Ta2TiMoSi4 (Pmm2)
functional: HISS
cell volume per atom: 15.0 Å³/atom

TaNb2VC4 (P3m1)
functional: WC
density of electronic states g(E) within roughly 0.2 eV on either side of the Fermi level: 0.663 states/eV per atom